FeSi-type RuSi, fluorine atom occupying a silicon lattice site
functional: HSE06
remark: an unsure finite-size correction; spin-orbit coupling matters here, and is left out; this method missed its lab check
E(+/-) - E_VBM: 0.30 eV
E_CBM - E(+/-): 0.46 eV

Al3Pd2 [P-3m1], palladium vacancy
functional: r2SCAN
remark: not checked against measurements
migration volume in the basal plane: 3.4 Å^3
Vineyard attempt frequency in the basal plane: 16 THz
magnitude of the imaginary frequency at the saddle point for basal-plane migration: 2.3 THz

α-cristobalite SiO2(101) with 4.9 single silanols per nm², O atom (in C2H6InO3; bonded to H and O; accepting 2 H bonds from O, donating an H bond to O) of the adsorbed product of the step O-InMe2* + O3 → O-InMe(CH2-OOOH)* (earlier: InMe3 binds at O-H and loses Me as CH4), coverage 0.61 per nm²
functional: r2SCAN on r2SCAN+rVV10 geometries
remark: the product may have lower forms
ground-state QTAIM charge of O: -0.69 e
q_Bader(O) with the core hole (hole charge included): -0.43 e
Bader electrons gained by the adsorbate upon core-hole creation (overestimates the charge transfer): 0.14

diamond cubic Si [Fd-3m], osmium interstitial, charge -1, spin 1/2, about D2d symmetry, nucleus: Si with 4 Si at 2.30 to 2.39 Å and 1 Os at 2.46 Å, 2.46 Å from the atom with the most spin, mean of 4 alike
functional: HSE06
spin density integrated over the atom's Voronoi cell: 0.076 electrons
integrated s spin density inside the atomic PAW sphere: 0.002 electrons
l = 1 component of the spin population in the atom's PAW sphere: 0.031 electrons
integrated d spin density inside the atomic PAW sphere: -0.001 electrons

SnCl4 + CH3 → SnCl3 + CH3Cl (abstraction, gas phase)
functional: r2SCAN-D4//ωB97X-D3(BJ)
remark: the same calculation in ωB97M-V missed its lab check on activation energies
enthalpy of activation at 298 K (doublet pathway, from separated reactants): 25.6 kJ mol⁻¹

the gas-phase dissociative ionization e⁻ + InMe2(OSiMe3) → InMe2 + OSiMe3⁺ (rearranged) + 2 e⁻
functional: B2GP-PLYP-D3(BJ)//ωB97X-D3(BJ)
remark: not checked against measurements
thermochemical threshold E_th(0 K): 10.21 eV

rhombohedral AlLaO3, aluminum vacancy, charge -3, atom: Al with 6 O at 1.81 to 1.92 Å, 3.8 Å from the defect
functional: PBEsol ΔSCF on r2SCAN geometries
remark: such values missed their lab check, which had only other elements
Al 2p core-level shift relative to the perfect crystal: -0.58 eV

perovskite SrTiO3 with 1 Ti replaced by Zr in a supercell of 4 formula units, epitaxial (110) film, 0% in-plane biaxial strain, P1 symmetry, axes a_pc ≤ b_pc
functional: r2SCAN+rVV10
remark: not checked against measurements; for one orientation of the dopants; omits the quantum motion that keeps real SrTiO3 non-polar; includes local shifts around the defects
mean Ti polar displacement ⟨u_a⟩: 0.054 Å
mean Ti polar displacement along the b axis: 0.055 Å
site-averaged Ti polar displacement δ_c: 0.071 Å